DFT results

Mn2ZnGa(110) (space group No. 225), 4.1 Å thick film by r2SCAN+rVV10 => density of states within about 0.2 eV of the Fermi level 0.594 states/eV per atom, largest spin moment on one atom 4.103 μB
Mn3Ge (space group P63/mmc) by DFT (PBEsol) => density of states within about 0.2 eV of the Fermi level 1.264 states/eV per atom, spin polarisation near the Fermi level 52.48 %, largest spin moment on one atom 1.471 μB [observed: ordered moment 2 μB (hexagonal, for Mn, neutron diffraction)]
Cd5S3Se2(100) (space group No. 71), 5.8 Å thick film by DFT (PBEsol) => density of states within about 0.2 eV of the Fermi level 0.333 states/eV per atom
VRh2Ga (space group I4/mmm) by DFT-LDA => density of states within about 0.2 eV of the Fermi level 1.002 states/eV per atom, mean Fermi velocity 2.324 10⁵ m/s, largest spin moment on one atom 0.000 μB
WSnS4 (space group No. 8) by rMS-RPBEl => density of states within about 0.2 eV of the Fermi level 0.287 states/eV per atom
Cr3Mn4(101) (space group No. 139), 8.2 Å thick film by DFT (PBEsol) => density of states within about 0.2 eV of the Fermi level 1.301 states/eV per atom
Zr2NbIn, thin (110)-oriented layer, approximately 12 Å thick by r2SCAN meta-GGA => density of states within about 0.2 eV of the Fermi level 1.075 states/eV per atom
α-NbPt3(100), 9.1 Å thick film by DFT (PBEsol) => density of states within about 0.2 eV of the Fermi level 0.643 states/eV per atom